Calculated properties

compound, space group, method, remark, alloy formation enthalpy from the Pnma parent compounds SrZrSe3 and PbZrSe3 [meV/atom]
Sr3PbZr4Se12, Pm, PBEsol, doubtful: the cell and its end members may not have kept one structure, 8.163